First-principles data

hexagonal GaV4GeC2 (P-6m2, #187), (11-20) face, 7.3-Å-thick slab | r2SCAN+D3(BJ) | electronic density of states near the Fermi level (within about 0.2 eV) 0.748 states/eV per atom
AuSnSb2 (Cmmm), (100) surface, 8.8 Å film | HSE (remark: doubtful) | electronic density of states near the Fermi level (within about 0.2 eV) 0.571 states/eV per atom